## the reaction IrCl3* → IrCl2* + Cl* on Ir(111) precovered with 7.8 Si per nm², 1.03 nm² cell
optB88-vdW//rev-vdW-DF2 results
remark: the same calculation in rev-vdW-DF2 missed its lab check on clean surfaces' barriers; the surface itself rearranges; the clean surface's value is doubtful
change in apparent activation energy relative to the clean surface, both measured from the gas phase: -0.66 eV

## HCOOH* → COOH* + H* on Ru(0001) with 1.9 chd per nm², 1.59 nm² cell, chd: 1,3-cyclohexadiene
optB88-vdW//rev-vdW-DF2 results
remark: the same calculation in rev-vdW-DF2 missed its lab check on clean surfaces' barriers; the clean surface's cell may differ in width
change in apparent activation energy relative to the clean surface, both measured from the gas phase: 0.00 eV

## chd(ads) → cyclo[CH2CHCHCHCHCH](ads) + H(ads) on CO-precovered Rh(111) (7.9 CO per nm²), 1.01 nm² cell, chd: 1,3-cyclohexadiene
RPBE//rev-vdW-DF2 results
remark: the clean surface's value is doubtful
change in apparent activation energy relative to the clean surface, both measured from the gas phase: 1.70 eV

## surface reaction MoOCl3(ads) + Zn(ads) → MoOCl2(ads) + ZnCl(ads) on Mo(110) bearing 14.3 preadsorbed Zn per nm², surface cell area 1.12 nm²
optB88-vdW//rev-vdW-DF2 results
remark: the same calculation in rev-vdW-DF2 missed its lab check on clean surfaces' barriers; the clean surface's value is doubtful; the top lies below the separated reactants or products
change in apparent activation energy relative to the clean surface, both measured from the gas phase: 3.45 eV